DFT (PBEsol) predicts that B2 RuV (+3% uniaxial strain along [111]) has a near-Fermi-level density of states (DOS, window half-width ≈ 0.2 eV) of 1.629 states/eV per atom, an average band velocity magnitude at EF of 2.977 10⁵ m/s, an E_strained − E_unstrained of 9.556 meV per atom and a tension-positive uniaxial stress of 7.829 GPa.

r2SCAN meta-GGA predicts that Sn₇C (space group Pm) has a density of 5.902 g/cc, a mean nearest-neighbour distance of 2.527 Å, a unit-cell parameter a of 7.214 Å, a lattice parameter b of 4.329 Å, a cell length c of 7.595 Å and a conventional-cell β of 90.34 degrees.

rev-vdW-DF2 predicts that NiFeAs (space group P6̄2m) (remark: not the ground state; doubtful: the cells may be in different spin or electronic states, so their differences needn't come from the stated change) has a near-Fermi-level density of states (DOS, window half-width ≈ 0.4 eV) of 0.857 states/eV per atom.

HSE06 hybrid DFT gives orthorhombic WP₂ (+2% biaxial strain in the (100) plane) a near-Fermi-level density of states (DOS, window half-width ≈ 0.2 eV) of 0.130 states/eV per atom, an E_strained − E_unstrained of 16.42 meV per atom and a mean in-plane normal stress in the tension-positive convention of 8.837 GPa.